Relaxed structures from a DFT study of N on P's site next to a vacancy of In in InP (F-43m)

They can include metastable forms, forms that only their symmetry keeps from distorting, and reference structures, such as a clean host or a free molecule. Many lattices were held, and may come from another functional. Learned potentials proposed many of the starting structures, and made any amorphous part.

A supercell with the defect (31 In, 1 N and 31 P atoms, charge -3), relaxed in r2SCAN:
63
Lattice="0 0 11.8134 0 11.8135 0 -11.8135 0 0" pbc="T T T"
In -5.899 0.007 0.001
In -8.929 8.796 0.068
In -2.783 3.126 0.23
P -10.503 7.26 1.303
P -4.42 1.495 1.468
P -10.395 1.568 1.46
P -7.412 4.444 1.464
P -4.347 7.326 1.475
P -7.386 10.335 1.477
P -1.473 10.327 1.475
N -1.724 4.184 1.723
In -0.232 3.125 2.782
In -2.784 5.678 2.781
In -8.95 6.012 2.847
In -8.907 0.044 2.92
In -2.953 0.007 2.941
In -5.917 2.972 2.935
In -11.735 8.799 2.869
In -5.871 8.824 2.929
P -10.395 4.447 4.339
P -1.468 7.329 4.347
P -7.394 1.483 4.423
P -1.474 1.491 4.416
P -4.42 4.439 4.411
P -7.384 7.372 4.412
P -10.347 10.344 4.418
P -4.42 10.323 4.432
In -5.909 0.002 5.905
In -0.018 0.006 5.901
In -8.907 2.987 5.862
In -2.953 2.966 5.9
In -5.898 5.906 5.898
In 0 5.913 5.895
In -2.927 8.815 5.88
In -8.867 8.858 5.892
P -10.347 1.489 7.376
P -4.42 1.474 7.397
P -7.386 4.43 7.385
P -1.473 4.432 7.394
P -10.329 7.385 7.389
P -4.401 7.356 7.399
P -7.378 10.331 7.389
P -1.465 10.317 7.403
In -8.867 0.016 8.862
In -2.927 0.027 8.905
In -11.734 3.037 8.921
In -5.871 2.978 8.897
In -8.929 5.838 8.924
In -0.061 8.775 8.946
In -5.887 8.85 8.869
In -2.843 5.988 8.955
P -7.384 1.495 10.349
P -7.392 7.385 10.336
P -10.329 10.331 10.336
P -1.468 1.56 10.391
P -4.346 4.431 10.395
P -4.401 10.321 10.364
P -10.503 4.604 10.46
P -1.268 7.202 10.519
In -8.95 3.061 11.709
In -2.843 8.766 11.732
In 0.001 0.012 11.808
In -5.895 5.911 11.809

A supercell with the defect (31 In, 1 N and 31 P atoms, charge -3), relaxed in HSE06:
63
Lattice="0 0 11.8134 0 11.8135 0 -11.8135 0 0" pbc="T T T"
In -5.898 0.007 0.002
In -8.926 8.797 0.069
In -2.785 3.124 0.238
P -10.492 7.266 1.31
P -4.422 1.493 1.471
P -10.397 1.567 1.462
P -7.412 4.442 1.464
P -4.345 7.323 1.474
P -7.385 10.336 1.477
P -1.474 10.325 1.475
N -1.739 4.169 1.739
In -0.238 3.123 2.784
In -2.785 5.67 2.784
In -8.906 0.043 2.92
In -2.954 0.005 2.943
In -5.918 2.97 2.936
In -8.948 6.008 2.851
In -11.734 8.799 2.872
In -5.87 8.82 2.927
P -10.397 4.445 4.34
P -1.468 7.326 4.347
P -7.395 1.482 4.424
P -1.477 1.489 4.418
P -4.422 4.437 4.413
P -7.383 7.372 4.413
P -10.347 10.345 4.417
P -4.422 10.322 4.431
In -5.908 0.001 5.905
In -0.016 0.008 5.899
In -8.906 2.987 5.863
In -2.954 2.965 5.901
In -5.897 5.905 5.9
In 0.001 5.911 5.896
In -2.925 8.816 5.877
In -8.866 8.858 5.891
P -10.346 1.489 7.376
P -4.422 1.476 7.398
P -7.384 4.43 7.384
P -1.474 4.432 7.395
P -10.33 7.386 7.388
P -4.402 7.361 7.394
P -7.379 10.332 7.388
P -1.468 10.325 7.396
In -8.865 0.016 8.863
In -2.925 0.031 8.904
In -11.733 3.035 8.922
In -5.868 2.98 8.9
In -8.926 5.838 8.922
In -0.06 8.785 8.936
In -5.886 8.851 8.87
In -2.846 5.99 8.951
P -7.382 1.495 10.349
P -7.391 7.385 10.335
P -10.329 10.333 10.335
P -1.468 1.561 10.395
P -4.344 4.434 10.397
P -4.403 10.327 10.359
P -10.493 4.597 10.454
P -1.277 7.22 10.501
In -8.948 3.055 11.711
In -2.848 8.77 11.731
In 0 0.01 11.81
In -5.896 5.911 11.809

A supercell with the defect (31 In, 1 N and 31 P atoms, charge -3), relaxed in PBEsol:
63
Lattice="0 0 11.8134 0 11.8135 0 -11.8135 0 0" pbc="T T T"
In -5.899 0.005 -0.001
In -8.925 8.798 0.067
In -2.789 3.12 0.238
P -10.523 7.254 1.271
P -4.425 1.495 1.47
P -10.4 1.575 1.456
P -7.42 4.448 1.459
P -4.341 7.323 1.473
P -7.389 10.335 1.477
P -1.475 10.325 1.472
N -1.72 4.19 1.717
In -0.24 3.121 2.786
In -2.789 5.669 2.787
In -8.961 6.019 2.838
In -8.911 0.047 2.917
In -2.955 0.005 2.942
In -5.926 2.975 2.933
In -11.73 8.8 2.862
In -5.869 8.821 2.927
P -10.4 4.45 4.333
P -1.465 7.329 4.339
P -7.397 1.483 4.424
P -1.476 1.488 4.419
P -4.424 4.437 4.413
P -7.387 7.368 4.406
P -10.348 10.344 4.416
P -4.42 10.321 4.433
In -5.909 0.002 5.905
In -0.022 0 5.907
In -8.911 2.988 5.86
In -2.955 2.964 5.902
In -5.898 5.908 5.902
In -0.002 5.914 5.895
In -2.925 8.813 5.878
In -8.863 8.859 5.888
P -10.349 1.491 7.378
P -4.42 1.474 7.4
P -7.388 4.43 7.385
P -1.474 4.434 7.395
P -10.327 7.386 7.387
P -4.393 7.352 7.404
P -7.377 10.33 7.39
P -1.465 10.309 7.411
In -8.863 0.019 8.861
In -2.924 0.028 8.908
In -11.73 3.045 8.922
In -5.869 2.98 8.899
In -8.925 5.84 8.922
In -5.881 8.851 8.869
In -2.831 5.992 8.965
In -0.054 8.77 8.95
P -7.39 7.386 10.334
P -10.326 10.333 10.335
P -7.387 1.501 10.352
P -1.465 1.567 10.392
P -4.341 4.433 10.397
P -4.393 10.316 10.369
P -10.522 4.636 10.466
P -1.226 7.177 10.543
In -8.961 3.07 11.7
In -2.831 8.754 11.728
In -0.001 0.012 11.806
In -5.894 5.912 11.808

A supercell with the defect (31 In, 1 N and 31 P atoms, charge -3), relaxed in RPBE:
63
Lattice="0 0 11.8134 0 11.8135 0 -11.8135 0 0" pbc="T T T"
In -5.9 0.001 0
In -8.944 8.779 0.075
In -2.779 3.132 0.224
P -10.56 7.216 1.248
P -4.419 1.502 1.463
P -10.394 1.573 1.458
P -7.422 4.449 1.459
P -4.342 7.33 1.473
P -7.395 10.326 1.476
P -1.475 10.326 1.473
N -1.651 4.262 1.645
In -0.228 3.134 2.774
In -2.778 5.684 2.776
In -8.97 6.024 2.828
In -8.91 0.047 2.917
In -2.953 0.009 2.94
In -5.925 2.977 2.93
In -11.728 8.791 2.852
In -5.87 8.822 2.927
P -10.394 4.45 4.334
P -1.466 7.333 4.341
P -7.395 1.483 4.423
P -1.469 1.495 4.412
P -4.419 4.444 4.405
P -7.393 7.367 4.404
P -10.349 10.339 4.412
P -4.419 10.322 4.433
In -5.908 0.001 5.905
In -8.91 2.99 5.86
In -2.954 2.967 5.899
In -5.902 5.907 5.904
In -0.001 5.915 5.895
In -2.924 8.813 5.88
In -8.868 8.857 5.892
In -0.023 11.812 5.907
P -10.35 1.494 7.381
P -4.419 1.473 7.398
P -7.394 4.43 7.393
P -1.475 4.435 7.396
P -10.328 7.383 7.394
P -4.39 7.35 7.409
P -7.378 10.33 7.391
P -1.462 10.302 7.418
In -8.868 0.016 8.864
In -2.923 0.027 8.907
In -5.869 2.98 8.899
In -11.728 3.054 8.93
In -8.943 5.828 8.94
In -5.884 8.849 8.872
In -2.819 5.997 8.976
In -0.064 8.752 8.968
P -7.396 7.384 10.335
P -10.329 10.327 10.337
P -7.391 1.502 10.355
P -1.467 1.566 10.388
P -4.342 4.435 10.391
P -4.389 10.311 10.37
P -10.56 4.657 10.504
P -1.198 7.139 10.581
In -8.97 3.078 11.697
In -2.817 8.745 11.724
In -0.001 0.013 11.806
In -5.895 5.913 11.809
